Calculated properties

compound & symmetry & system & functional & remark & result \\
\hline
initially bare Si(100), with buckled dimers (p(2×2)), then modified (added HBr: 6.8 per nm²) & - & recoil ejection of SiBr3(SiH) from the surface, kick along the outward normal to the group SiBr3(SiH) as a whole, which has 2 Si-Si bonds to the surface and whose Si lies 3.10 Å below the highest atom, 1.18 nm² cell at 0 K, one trajectory after a recoil of 7.341 eV & r2SCAN molecular dynamics & - & SiBr$_3$(SiH) height at 24.99 fs relative to its initial position 0.530 Å; SiBr$_3$(SiH) height at 49.19 fs relative to its initial position 1.01 Å; SiBr$_3$(SiH) height at 79.99 fs relative to its initial position 1.53 Å; SiBr$_3$(SiH) height at 115.19 fs relative to its initial position 2.01 Å; SiBr$_3$(SiH) height at 172.39 fs relative to its initial position 2.51 Å; SiBr$_3$(SiH) height at 293.39 fs relative to its initial position 3.01 Å \\
hydroxylated wurtzite ZnO(0001) surface with a bridging OH density of 5.6 nm⁻² & - & reaction O-InMe(dmp)* + H2O → O-In(OH)(dmp)* + CH4 (co-reactant's ligand exchange; following O-H* + InMe2(dmp) → O-InMe(dmp)* + CH4; the grafted In is bonded to one O and one OH of the surface; dmp = 3-dimethylaminopropyl), periodic surface cell, 1.08 nm² & transition-state theory on HSE06-D3(BJ)//r2SCAN+rVV10 & r2SCAN+rVV10 missed its lab check on barriers; a higher saddle may lie on the way; other bonds change too; the polar slab has an unscreened field; the reference surface relaxed to a lower form & log10 k (s⁻¹) for barrier crossing from the adsorbed state, 400 °C 2.3 \\
YCoGe$_2$ & Cmcm & - & RPBE & not checked against measurements & ballistic conductance per unit area across the (111) plane 0.648 ×10¹⁵ S/m²; mean ballistic G/A, averaged over all planes 0.551 ×10¹⁵ S/m² \\
MoO$_2$ on Mo(111) & - & cell cross-section 1.2 nm^2 & rev-vdW-DF2 & - & φ (coverage 11.6 nm⁻²) 6.16 eV; average net Bader charge on each adsorbate at 11.6 nm^-2 -0.36 e \\
(0001) face of bare rhenium & - & ordered monolayer of the amine C6H7N (R-NH2 → RNH2*, R = phenyl), grafting density 4.36 molecules/nm², 2 per simulation cell & optB88-vdW on rev-vdW-DF2 geometries & not checked against measurements; not every molecule is bonded to the surface & grafting energy per molecule from the vapour onto the ungrafted surface (favourable when negative) -1.25 eV \\
ZrN(100) + 9.5 H/nm² (adsorbed on the bare surface) & - & 0.84 nm^2 surface supercell & r2SCAN+rVV10 & from a provisional projection & baseline mean ICOHP per surviving Zr–N back bond, prior to modification, surface Zr that goes on to bond 2 added H -3.69 eV; post-modification mean ICOHP of surviving back bonds to N at surface Zr bonded to 2 added H -3.25 eV \\
α-cristobalite SiO$_2$(101) slab with 4.9 single Si–OH groups per square nanometer of surface & - & reaction O-Al(iBu)2* + NH3 → O-Al(iBu)(NH2)* + isobutane (co-reactant's ligand exchange; following O-H* + Al(iBu)3 → O-Al(iBu)2* + isobutane; the grafted Al is bonded to one O and one OH of the surface), slab area 1.63 nm² per cell & r2SCAN+rVV10 & - & final-state Al–N bond length (new bond) 1.79 Å; final-state H–O bond length (new bond) 0.99 Å \\
a-HfO$_2$ between two Ti$_3$AlC(001) contacts & - & O atom (bonded to 1 Ti at 1.98 Å and 2 Hf at 2.02 to 2.06 Å; 4.1 Å from the defect's centre; 2.0 Å into the amorphous HfO2 from the electrode's outer plane) at O on C's site (2.0 Å into the electrode from the electrode's outer plane) in a stack & PBEsol ΔSCF on r2SCAN geometries & atoms' shifts narrowly missed their lab check; one small model of the interface; the stack's own moments are left out; the oxide's binding energies are probably too high & O 1s XPS peak position in binding energy (E$_F$ = 0, calibrated to one measured peak) 531.03 eV \\
silicon carbide & P6$_3$mc & substitutional Mg on the Si site at the Si-core 90° Shockley partial in the basal plane, 4H polytype, Burgers vector 1/3⟨1-100⟩, line along ⟨11-20⟩, glide plane (0001), core structure: glide set, with the double-period reconstruction, one defect per 12.3 Å of line & dielectric-dependent r2SCAN hybrid on r2SCAN geometries & the same calculation in r2SCAN missed its lab check in Si & defect–dislocation interaction energy at E$_F$ = E$_g$/2 above the VBM, attraction counted as positive, charge 0 at the core and -2 in bulk 1.64 eV \\
monoclinic HfO2 & P21/c & Al on Hf's site next to Nb on Hf's site, charge -1, spin 1/2, about C1 symmetry, nucleus: Nb with 7 O at 2.02 to 2.25 Å, part of the defect and with the most spin & hybrid DFT (HSE06) & transition-metal guests' couplings missed their lab check; much of the isotropic part may be the PAW potential's error; the PAW potential put a test molecule's isotropic part far off; the orbital term is left out, and may be large & ⁹³Nb principal hyperfine coupling constant of smallest magnitude -43.6 MHz; principal component of A(⁹³Nb) with the second-largest absolute value -310 MHz; largest-magnitude principal value of the ⁹³Nb hyperfine tensor -409 MHz; core-polarization contribution to the ⁹³Nb isotropic hyperfine coupling constant -48.5 MHz \\
non-crystalline In–Ga–Zn oxide with [In]:[Ga]:[Zn] = 2:1:3 & - & O atom (neighbours Zn at 1.90 Å (which has 4 O), Zn at 1.93 Å (4 O), In at 2.11 Å (6 O)), quenched, defect-free, sample ID 4, 1 eV broadening applied, energy calibrant: measured ZnO peak & r2SCAN with half a core hole & such values missed their lab check; a learned potential made the glass & onset energy of the oxygen K-edge NEXAFS spectrum at the 0.25 Mb level 531.77 eV; spectral centroid E$_c$ of the oxygen K-edge absorption in the range 528 to 548 eV 538.58 eV; O K-edge XAS peak position (1st of 3 peaks) 534.4 eV; position of the 2nd of 3 oxygen K-edge absorption peaks 537.0 eV; oxygen K-edge NEXAFS peak position (3rd peak out of 3) 545.5 eV \\
SiH$_3$Cl* → SiH$_2$Cl* + H* on Si-terminated C54-TiSi$_2$(111) with 15.4 F/nm² preadsorbed & - & cell cross-section 1.36 nm^2 & optB88-vdW//rev-vdW-DF2 & the same calculation in rev-vdW-DF2 missed its lab check on clean surfaces' barriers; the layer has a lower arrangement that the search missed; the barrier may be too high, as the path starts above the reactants' lowest state; the surface itself rearranges; counts from the reactant's rearranged layer; the top may be too high, as its layer is in a higher form than the reactant's; may include a further rebuilding of the surface & transition-state energy relative to the gas-phase reactant 1.86 eV \\